Calculated properties

compound	space group	system	functional	magnetic moment per atom [μB/atom]
intermetallic Mg₄Co	C2/c	(001) surface, film thickness 3.9 Å	rMS-RPBEl	0.3